Computed values

1. P_Si in NiSi(111) (Ni/Si-terminated, site depth 4.9 Å), indexed with b < a < c: rev-vdW-DF2 vertical offset of P above the highest atoms of the clean substrate -4.96 Å, distance of P from the ideal lattice position 0.04 Å, r(P–nearest Ni) 2.22 Å, r(P–nearest Si) 2.71 Å, net charge on phosphorus (Bader partitioning) -0.23 e, largest atomic displacement in the host lattice 0.08 Å